When GdMg2 (Fd-3m, No. 227) is calculated with r2SCAN+rVV10, the K0 is 42 GPa.
We ran DFT-r2SCAN on Sr2NiTaO6 (I4/m, No. 87) (remark: the magnetic order is undecided) and found that its total magnetic moment per atom is 0.10 Bohr magnetons per atom.
We ran r2SCAN+rVV10 on KNiAlF6 (C2/m, No. 12) and found that its V/N is 13.5 Å3/atom.
We ran r2SCAN+U on NaCaFeF6 (P312, No. 149) and found that its V/N is 13.1 Å3/atom.
When Fe2HfBr10 (C2/m, No. 12) is calculated with r2SCAN+rVV10, the formation energy per atom is -1.00 eV per atom.
When AgTiF6 (P-1, No. 2) is calculated with DFT-r2SCAN, the computed Eg is 1.06 eV.
We ran DFT-HSE06 on CuIrS3 (Cmc2_1, No. 36) and found that its computed Eg is 1.28 eV.
We ran DFT-r2SCAN on RbMnO2 (Pnma, No. 62) and found that its formation energy per atom is -1.85 eV per atom.
We ran DFT-r2SCAN on thiospinel FeInCrS4 (Imma, No. 74) and found that its formation energy per atom is -0.79 eV per atom.
We ran r2SCAN+rVV10 with independent particles and HSE06's gap on double perovskite Cs2BiCuCl6 (Fm-3m) (gap: HSE06, wavelength: 589, thickness: 500) and found that its ion-clamped dielectric constant within the independent-particle approximation (IPA) is 4.48.
When KFeCl4 (I4_1/a, No. 88) is calculated with r2SCAN+rVV10, the ρ is 2.37 g/cc, the energy relative to competing phases is 6 meV atom⁻¹ and the cohesive energy (E_coh) is 3.44 eV per atom.
When BaC2O4·H2O (C2/m, No. 12) is calculated with DFT-PBE, the total magnetic moment per atom is 0.00 Bohr magnetons per atom.